Calculated properties

InGaZnO$_{4}$ (amorphous, low density, 4.75 g/cm³), O atom (bonded to 1 In, 1 Ga and 1 Zn; to 2 In, 1 Ga and 1 Zn without the defect; 1.85 Å from the defect) at interstitial H (charge +1; as a hydroxyl; nearest metals Zn at 2.4 Å, In at 2.5 Å, Zn at 2.8 Å, Zn at 2.9 Å and Ga at 3.2 Å) by DFT-r2SCAN (remark: not checked against measurements; a learned potential made the glass; includes a lasting rearrangement of the glass; without the cell's charged background, about 0.2 eV higher per unit of positive charge; with the core hole its sign may differ) -> initial-state contribution to the O 1s binding energy shift from the average over O atoms in the defect-free film 0.07 eV, O 1s binding energy shift without final-state effects, relative to the same atom in the absence of the defect -0.28 eV